First-principles data

Formula & Symmetry & Method & Volume per atom [Å³ per atom] \\
\hline
Ni$_{5}$Ti & Cmmm & r²SCAN+rVV10 & 11.0 \\
tantalum phosphide & I4$_{1}$md & HISS+SOC & 15.4 \\